Calculated properties

Calculations on V7W2Mo2 (C2/m, #12) with HSE03 yield a computed bandgap energy of 0.0 eV.
With GGA-PBEsol, we obtain for the (010) surface of Sn2GeSi (Pm) (14.8 Å film, hydrogen-capped) a computed bandgap energy of 0.6 eV.
With HSE06 hybrid DFT, we obtain for Rb3NiO2 (100) (P4_2/mnm, #136) (9.3 Å film) (remark: doubtful) a computed bandgap energy of 0.8 eV.
With BEEF-vdW, we obtain for Ti8PbSi3N4 (R-3m) a computed bandgap energy of 0.0 eV.
Calculations on Hf5Zr3Pt2Cu2 (Cm, #8) with GGA-PBEsol yield a computed bandgap energy of 0.0 eV.
With HSE06 hybrid DFT, we obtain for the (100) surface of Pb4SnTe5 (Immm) (6.8 Å film) (remark: doubtful: the gap is so narrow that the bands may be crossed or inverted) a computed bandgap energy of 0.1 eV. In experiments on Pb0.8Sn0.2Te (alloy, Fm-3m), the band gap is 0.21 eV (300 K, p-type, near-surface region, from extrapolation of capacitance curve, electrolyte capacitance-voltage).
With r2SCAN+D3(BJ)-ATM+SOC, we obtain for Mg2ZnS2Se (110) (Cmc2_1, #36) (12.0 Å film) a computed bandgap energy of 3.5 eV.
With HSE06 hybrid DFT, we obtain for Pb2Sn4S4TeSe (Cm, #8) a computed bandgap energy of 1.4 eV.
With HSE06 hybrid DFT, we obtain for Mg3Sc4Ru (110) (P4/mmm, #123) (11.4 Å film) a computed bandgap energy of 0.0 eV.
With HSE06 hybrid DFT, we obtain for Ni5Ga2Sb (I4/mmm, #139) a computed bandgap energy of 0.0 eV.
Calculations on the (100) surface of Sc2NiCu6 (C2/m) (10.9 Å film) with GGA-PBEsol yield a computed bandgap energy of 0.0 eV.
Calculations on the (110) surface of RhNiAl2 (Fm-3m) (16.6 Å film) with HSE06 hybrid DFT yield a computed bandgap energy of 0.0 eV.